DFT results

| Formula | Symmetry | System | Theory | Remark | Result |
|---|---|---|---|---|---|
| ordered Ba0.5Ca0.5H2 | Pmc21 | element: H, temperature: 600, vacancies: 2 | PET-MAD, by classical dynamics | - | E_a for H diffusion (2% H-site vacancies, uMLIP-MD) 0.81 eV |
| Pt3Au-covered platinum (111) strained by −1.5% and held at 62 °C under 10000 Pa | - | - | RPBE | - | min. ΔE_ex with the 2nd layer 0.40 eV; activation energy of the reaction between O and H atoms 0.93 eV; energy barrier for the OH + H reaction 0.24 eV |
| platinum phosphide (Pt6P) | P4/mmm | (112) slab | r²SCAN | - | surface energy σ 1.40 J/m2 |
| Al2O3: α-Al2O3 with 1 Mg and 2 H added, and 1 Al removed, in charge state +1, structure ad2bae | - | - | r²SCAN | - | total energy change from the initial state -0.31 eV |
| Mg-Ni compound MgNi2 | Fd-3m | - | r²SCAN | - | magnetic moment per atom 0.19 μ_B/atom |
| barium iridium germanide (BaIr2Ge2) | I4/mmm | - | r²SCAN | - | magnetic moment per atom 0.00 μ_B/atom |
| Cs4LiSiO4 | P-4 | - | GGA-PBE | - | magnetic moment per atom 0.00 μ_B/atom |
| LiTh4Sb2Te3 | R-3m | - | r2SCAN+rVV10 | - | magnetic moment per atom 0.00 μ_B/atom |
| 4H polytype of SiC containing 10^20.5 Al dopant atoms/cm³ after 2000 °C growth in a 10^−1 bar hydrogen ambient with anion share 0.5 followed by annealing at 1200 °C | - | - | Our DFT code (r2SCAN) | hydrogen from H2 or its compound with the anion, whichever gives it the lower chemical potential | log10 of the hole concentration in cm⁻³ 20.50; acceptor ionization energy E_A 0.160 eV; dopant supersaturation 0.0996 eV |
| zavaritskite (bismuth oxyfluoride) | - | (001) slab | r2SCAN+rVV10 | - | ionization potential 6.96 eV |
| (100)-oriented A15 trimolybdenum silicide surface | Pm-3n | - | r²SCAN | - | electron work function 4.36 eV |
| +1%-strained InSb with one Sn atom knocked off its site | - | - | VASP (LDA) | - | displacement threshold 6.68 eV; barrier to recombination 0.652 eV; relaxation volume of the defect pair -17.8 Å^3 |
| cerium palladium phosphide (CePdP) | P63/mmc | (10-12) slab | r2SCAN+rVV10 | - | surface energy σ 1.29 J/m2 |
| ⅔ H + ⅓ Br on Si(111) at +2% strain | - | - | GGA-PBEsol | - | grafting reaction energy -0.254 eV per site |
| FeB-type YNi | Pnma | - | r²SCAN | - | density 6.10 g/cm^3; signed distance to the hull of all other phases (positive above) -44 meV per atom; energy of cohesion 4.76 eV atom⁻¹; total density of states (TDOS) at E_F 0.70 per eV per atom |
| lanthanum indium boride (La3InB) | Pm-3m | (100) slab | GGA-PBE | - | surface energy σ 0.67 J/m2 |
| rubidium lithium magnesium oxide (RbLiMgO2) | I-4m2 | - | r²SCAN | - | magnetic moment per atom 0.00 μ_B/atom |
| Ac-Ru-In compound Ac2RuIn | Pmmn | - | r²SCAN | - | density 8.92 g/cm^3; energy of cohesion 4.27 eV atom⁻¹; total density of states (TDOS) at E_F 0.81 per eV per atom |
| sodium lithium tungsten oxide (NaLiWO4) | P4122 | - | r²SCAN | - | hole self-trapping energy 0.81 eV; position of the hole polaron level relative to the valence band edge 2.17 eV |
| Ba2OI2 | Ibam | - | r2SCAN+rVV10 | - | V/N 35.4 A^3/atom |
| HF + HCOOH (T = 250 °C, p = 10000 Pa) | - | - | B3LYP-D3(BJ) | the pressure is the additive's, beside 1,000 Pa of HF | energy of the additive-mediated transition state on the oxide surface 0.23 eV |
| TlBaOBr | P21/m | - | rev-vdW-DF2 | - | enthalpy of formation -1.82 eV atom⁻¹ |
| calcium rhodium phosphide (CaRh2P2) | I4/mmm | - | r²SCAN | - | enthalpy of formation -1.06 eV atom⁻¹ |
| ThIr5 | P6/mmm | (20-21) surface | GGA-PBE | - | surface energy σ 1.93 J/m2 |